{"compound": "Mg3Na2Cl8", "space_group": "R-3m, No. 166", "method": "PET-MAD corrected by r²SCAN+rVV10", "specific latent heat of fusion [kJ/kg]": 307}